Simulation summary

* CuNi₃Y₄ in Pmm2, (011) facet, top layer Y, then Y, Ni and Ni and, on the other side, top layer Ni, then Cu: r2SCAN avg. surface energy γs 1.49 J/m2, mean surface stress (fxx + fyy)/2 (tension positive) 0.7 N/m
* L10 IrV in P4/mmm, (100) facet, top layer Ir, then V and, on the other side, top layer V, then Ir: r2SCAN avg. surface energy γs 2.92 J/m2, mean surface stress (fxx + fyy)/2 (tension positive) 1.4 N/m
* Sn₂Pd₃Ba in P6mm, (0001) facet, top layer 2 Sn, then Ba and, on the other side, top layer 3 Pd, then Ba: r2SCAN avg. surface energy γs 0.85 J/m2, mean surface stress (fxx + fyy)/2 (tension positive) 0.2 N/m
* MgSrSi₂P₄ in I-4, (110) facet, top layer P, then MgSi and, on the other side, top layer P, then SrSi: r2SCAN avg. surface energy γs 0.61 J/m2, onset of empty surface states below the bulk CB edge 0.21 eV, mean surface stress (fxx + fyy)/2 (tension positive) 0.2 N/m
* GaNiBi₂O₆ in R3, (0001) facet, top layer Ga, then 3 O and, on the other side, top layer Bi, then 3 O: r2SCAN avg. surface energy γs 0.83 J/m2, mean surface stress (fxx + fyy)/2 (tension positive) 0.3 N/m
* FeZr₅Sb₃ in P6₃/mcm, (0001) facet, top layer Zr₂Fe, then Zr₃Sb₃ and, on the other side, top layer Zr₃Sb₃, then Zr₂Fe: r2SCAN avg. surface energy γs 1.38 J/m2, mean surface stress (fxx + fyy)/2 (tension positive) 1.6 N/m
* Hf2TiPd4As4 in Pm, (001) surface, ending in Hf over As, Pd, Pd, As, Hf and Ti and, on the other side, ending in As over Pd, Pd, As and Ti: r2SCAN avg. surface energy γs 1.47 J/m2, mean surface stress (fxx + fyy)/2 (tension positive) 1.3 N/m
* AuScSi in P-6m2, (10-11) facet, top layer Si, then Sc and, on the other side, top layer Au, then Sc: r2SCAN avg. surface energy γs 1.54 J/m2, mean surface stress (fxx + fyy)/2 (tension positive) 0.9 N/m
* Bi₄O₇ in P-1, (100) facet, top layer half a layer of Bi₂O₂, then 3 O and, on the other side, top layer half a layer of Bi₂O₂, then BiO₂: r2SCAN avg. surface energy γs 0.64 J/m2, onset of empty surface states below the bulk CB edge 0.44 eV, mean surface stress (fxx + fyy)/2 (tension positive) 0.9 N/m
* La₂₁Mn₈C₁₂Bi₇ in Fm-3m, (100) facet, top layer La₅Bi₅, then 2 C and, on the other side, top layer 2 C, then 4 La: r2SCAN avg. surface energy γs 0.82 J/m2, mean surface stress (fxx + fyy)/2 (tension positive) 1.0 N/m
* Zr2Co12P7 in P-6, (10-10) surface, ending in Co over P, Co and Co and, on the other side, ending in Co over P and Zr: r2SCAN avg. surface energy γs 2.04 J/m2, mean surface stress (fxx + fyy)/2 (tension positive) 1.0 N/m
* Zn₃AuLa in Cmcm, (001) facet, top layer 2 Zn, then LaAuZn and, on the other side, top layer LaAuZn, then 2 Zn: r2SCAN avg. surface energy γs 1.12 J/m2, mean surface stress (fxx + fyy)/2 (tension positive) 0.4 N/m
* Ag₄Mg₆Ba in P-6m2, (10-10) facet, top layer half a layer of Ba, then 2 Mg and, on the other side, top layer half a layer of Ba, then Mg: r2SCAN avg. surface energy γs 0.76 J/m2, mean surface stress (fxx + fyy)/2 (tension positive) 0.7 N/m
* GaPtZr in P-62c, (11-22) facet, top layer Pt, then ZrPt and, on the other side, top layer Pt, then Ga: r2SCAN avg. surface energy γs 1.71 J/m2, mean surface stress (fxx + fyy)/2 (tension positive) 2.1 N/m
* GaMo₂C MAX phase, (10-11) facet, top layer Ga, then Mo and C and, on the other side, top layer Mo, then C: r2SCAN avg. surface energy γs 1.95 J/m2, mean surface stress (fxx + fyy)/2 (tension positive) 2.7 N/m
* Ba2ZnGe2O7 in P-421m, (110) surface, ending in Ba over 2 O and, on the other side, ending in GeO over 2 O: r2SCAN avg. surface energy γs 0.96 J/m2, onset of empty surface states below the bulk CB edge 0.36 eV, mean surface stress (fxx + fyy)/2 (tension positive) -0.2 N/m
* Zr₃PtSr₄O₁₂ in P-1, (100) facet, top layer O, then O and O: r2SCAN avg. surface energy γs 1.46 J/m2, height of occupied surface states above the valence-band maximum (VBM) 0.25 eV, onset of empty surface states below the bulk CB edge 0.97 eV, mean surface stress (fxx + fyy)/2 (tension positive) 0.9 N/m
* ZnCdMg₁₄O₁₆ in Pmmm, (010) facet, top layer Mg₃CdO₄, then Mg₄O₄ and, on the other side, top layer Mg₄O₄, then Mg₃ZnO₄: r2SCAN avg. surface energy γs 0.92 J/m2, onset of empty surface states below the bulk CB edge 1.24 eV, mean surface stress (fxx + fyy)/2 (tension positive) 3.7 N/m
* PtIrY₂Si₄ in Amm2, (001) facet, top layer Pt, then 2 Si and, on the other side, top layer Y, then Si: r2SCAN avg. surface energy γs 1.86 J/m2, mean surface stress (fxx + fyy)/2 (tension positive) 2.0 N/m
* chromium(III) fluoride (CrF₃) in R-3c, (10-14) facet, top layer half a layer of CrF, then F: r2SCAN+U avg. surface energy γs 0.98 J/m2, height of occupied surface states above the valence-band maximum (VBM) 1.44 eV, mean surface stress (fxx + fyy)/2 (tension positive) -1.0 N/m
* Ti2MnCoRh2Ga2 in P-4m2, (101) surface, ending in half a plane of MnCo over 2 Ti and, on the other side, ending in half a plane of MnCo over 2 Ga: r2SCAN avg. surface energy γs 2.10 J/m2, mean surface stress (fxx + fyy)/2 (tension positive) 1.6 N/m
* Ru2MnSn in Fm-3m, (100) surface, ending in MnSn over 2 Ru and, on the other side, ending in 2 Ru over MnSn: r2SCAN avg. surface energy γs 2.47 J/m2, mean surface stress (fxx + fyy)/2 (tension positive) 1.3 N/m
* Bi₂Sc₂BaS in P4/mmm, (101) facet, top layer ScS, then Bi and, on the other side, top layer Bi, then BaSc: r2SCAN+rVV10 avg. surface energy γs 0.65 J/m2, mean surface stress (fxx + fyy)/2 (tension positive) 1.3 N/m
* GaAl2C in P63/mmc, (10-11) surface, ending in Ga over Al and C and, on the other side, ending in Al over C: r2SCAN avg. surface energy γs 1.22 J/m2, mean surface stress (fxx + fyy)/2 (tension positive) 1.0 N/m